Calculated properties

r2SCAN+rVV10 run on (Ca, W) co-doped monoclinic ZrO2 (P21/c) with 3.12% Ca and 3.12% W on the cation sites, zero stress, one Zr30CaWO64 special quasirandom structure (SQS) finished: mean q_B(Ca) = 1.57 e, mean q_B(Zr) = 2.68 e, mean q_B(W) = 3.13 e, mean q_B(O) = -1.33 e